| Crystal | Symmetry | System | Method | Calculated band gap [eV] | measured |
|---|---|---|---|---|---|
| Pd2CuZn5 | I4/mmm | - | DFT-HSE06 | 0.00 | - |
| monoclinic Zn$_{2}$SeS | No. 8 | - | DFT-PBEsol | 1.67 | - |
| Co4P4SeS3 | R3 | +1.2% biaxial strain in the (10-10) plane | DSH | 2.13 | - |
| rhombohedral CsScSeTe | No. 160 | in the CsYSeTe lattice | GW (G0W0@HSE06) | 2.77 | - |
| monoclinic barium lanthanum zinc silicide (BaLaZn$_{2}$Si$_{2}$) | No. 12 | - | DFT-HSE06 | 0.00 | - |
| Nb3Mo5 | Fmmm | - | r2SCAN+SOC | 0.00 | - |
| WPd3 | I4/mmm | at 5 GPa | r2SCAN+D3(BJ)-ATM | 0.00 | - |
| Rb2AgNbO4 | I-42m | on the lattice of Rb2KNbO4 | DFT-HSE06 | 3.23 | - |
| Nb₃K₂RbO₉ | P3m1 | - | DFT-r2SCAN | 2.81 | - |
| InAlS3 | C2/m | - | HSE06+D3(BJ) | 2.49 | - |
| Ca6Se3O2 | C2/m | - | evGW@r2SCAN | 1.66 | - |
| orthorhombic tungsten carbide (W$_{4}$C$_{3}$) | No. 65 | - | DFT-HSE06 | 0.00 | - |
| hexagonal AgNi$_{2}$Cu$_{3}$ intermetallic | No. 191 | - | DFT-PBEsol | 0.00 | - |
| Rb2ScInI4Br2 | P-1 | - | DFT-PBEsol | 1.82 | - |
| tetragonal lutetium scandium vanadium oxide (LuScV$_{2}$O$_{8}$) | No. 119 | - | r2SCAN+D3(BJ)-ATM | 3.16 | - |
| tetragonal calcium aluminum nitride (Ca$_{3}$AlN$_{3}$) | No. 123 | uniaxial strain ∥ [001]: +1% | DFT-HSE06 | 0.00 | - |
| orthorhombic Mg$_{5}$S$_{2}$Se$_{3}$ | No. 44 | - | TPSSh | 3.61 | - |
| tetragonal cadmium sulfide (CdS) | No. 136 | uniaxial strain ∥ [110]: -3.6% | r2SCAN+D4 | 1.64 | unstrained CdS (wurtzite, P63mc): band gap 2.42 eV (at Γ) |
| MgGa2Se2Te2 | C2 | +2% biaxial strain in the (100) plane | DFT-HSE06 | 2.22 | - |
| orthorhombic PF$_{3}$ | No. 40 | - | HSE06+D3(BJ) | 7.23 | - |
| rhombohedral LaAgAu$_{3}$In intermetallic | No. 160 | - | r2SCAN+D3(BJ) | 0.00 | - |
| tetragonal gallium aluminum arsenide (Ga$_{2}$Al$_{3}$As$_{5}$) | No. 119 | - | DFT (LDA) | 1.03 | - |
| monoclinic cesium scandium selenide (CsScSe$_{2}$) | No. 15 | - | evGW@r2SCAN | 4.95 | - |
| monoclinic vanadium tantalum germanide (VTaGe$_{4}$) | No. 12 | under 5 GPa | optB88-vdW | 0.00 | - |
| monoclinic Be$_{2}$Zn$_{2}$TeSe$_{3}$ | No. 6 | - | DFT-HSE06 | 2.43 | - |
| rhombohedral MgZn$_{3}$S$_{2}$Te$_{2}$ | No. 160 | - | DFT (LDA) | 0.54 | - |
| tetragonal calcium ruthenium nitride (CaRuN) | No. 131 | - | HISS | 0.00 | - |
| tetragonal scandium zirconium tantalum oxide (ScZrTaO$_{6}$) | No. 102 | +1.2% biaxial strain parallel to (001) | DFT-HSE06 | 4.90 | - |
| ZnIr2Se4 | Fd-3m | - | SCAN0 | 2.47 | - |
| rhombohedral magnesium lanthanum tantalum selenide (Mg$_{2}$LaTaSe$_{6}$) | No. 148 | - | GAM | 0.77 | - |
| orthorhombic BaRhSiGe$_{2}$ | No. 42 | - | DFT-HSE06 | 0.00 | - |
| cubic Sr$_{2}$AgAl intermetallic | No. 225 | in the Sr$_{2}$AgZn lattice | HSEsol | 0.00 | - |